Calculations on ordered ZnS0.25Te0.75 (R3m, No. 160) with LDA yield a heat of formation of -0.50 eV per atom. With r²SCAN+rVV10, we obtain for ScIr2Pb (Fm-3m, No. 225) a DOS within ~0.2 eV of EF of 0.307 states/eV per atom, a mean magnitude of the group velocity on the Fermi surface of 5.660 10⁵ m/s, a spin polarization near EF of 73.95 % and a highest spin moment of any atom of 0.554 μ_B. Calculations on rutile tin(IV) oxide (ε_biax = -2.4% in the (100) plane) with PET-OMat-S+D3(BJ) (machine-learned potential) yield a lowest Γ-point phonon frequency excluding acoustic modes (imaginary reported as negative) of 140.4 1/cm. Calculations on B2NP (Pmc21) with r2SCAN yield an average volume per atom of 8.7 Å³/atom.